| compound | case | theory | remark | result |
|---|---|---|---|---|
| C on O's site near the interface of amorphous SiO2 on amorphous InGaZnO4 | 5.4 Å into the amorphous InGaZnO4 from interface 1 | TASK | one site in one model; includes a wider rearrangement of the stack; a lower state of another sort isn't counted; an unsure charge correction; its depth differs with its charge; the same calculation in HSE06 missed its lab check | trap energy E$_T$ − E$_V$ for the +6/+4 transition, with respect to the a-InGaZnO$_4$ valence band 1.32 eV |
| N-on-O substitutional defect near the amorphous Al$_2$O$_3$/amorphous InGaZnO$_4$ heterointerface | a-Al$_2$O$_3$ side, 5.2 Å from interface 2, site with 3 Al nearest neighbors | hybrid DFT (HSE06) | one site in one model; this method missed its lab check | trap energy E$_T$ − E$_V$ for the 0/-1 transition, with respect to the a-InGaZnO$_4$ valence band 2.60 eV; thermodynamic transition level (0/-1), energy below the conduction band minimum of amorphous InGaZnO$_4$ 0.03 eV; trap energy E$_T$ − E$_V$ for the 0/-1 transition, with respect to the a-Al$_2$O$_3$ valence band 2.28 eV; thermodynamic transition level (0/-1), energy below the conduction band minimum of amorphous Al$_2$O$_3$ 3.16 eV |
| Al on Ga's site with added F near the interface of amorphous HfO2 on amorphous InGaZnO4 | 2.9 Å into the amorphous InGaZnO4 from interface 1 | DFT (r2SCAN) | one site in one model; a metastable level in HSE06; its depth differs with its charge; the same calculation in HSE06 missed its lab check | trap energy E$_T$ − E$_V$ for the 0/-1 transition, with respect to the a-InGaZnO$_4$ valence band 0.48 eV |